## In₂BeMg₃Li₂Te₈ (space group P1, #1)
r2SCAN+rVV10 results
heat of formation: -0.80 eV/atom

## HfNiLa₂O₆ (space group P2₁/c, #14)
r2SCAN+U+rVV10 results
heat of formation: -3.35 eV/atom

## TiNb2Co2NiSi3 (space group P21/c)
DFT-r2SCAN results
heat of formation: -0.75 eV/atom

## Sc2Mg2Zr2Nb4NiAl9 (space group R-3m)
DFT-r2SCAN results
heat of formation: -0.42 eV/atom